First-principles data

formula & space group & functional & result \\
\hline
Li$_{2}$TlAsBr$_{6}$ & R-3, rhombohedral & r²SCAN+rVV10 & energy above hull 38 meV/atom; cohesive energy 2.80 eV/atom; density 4.28 g/cm³; formation energy with spin-orbit coupling -1.022 eV/atom \\
MnTlF$_{4}$ & C2/c & r²SCAN+U shifted to the HSE06 gap & onset of direct absorption at 1 per μm 3.60 eV; theoretical onset above band gap 0.03 eV; onset of direct absorption at 10 per μm 3.69 eV; direct absorption at 589 nm 0.00 per μm; efficiency of an ideal solar cell 0.5 μm thick by direct absorption 0.9 % \\
IrCaRb$_{2}$O$_{6}$ & Fm$\bar{3}$m & HSE06 hybrid DFT & theoretical least direct gap 1.08 eV \\
InScTe$_{3}$ & Cmc2$_{1}$ & r²SCAN+rVV10 & band centre from the valence band top (filled shells, Te 5s) -10.86 eV; electrons per atom (filled shells, Te 5p) 4.5; band centre from the valence band top (filled shells, Te 5p) -2.29 eV \\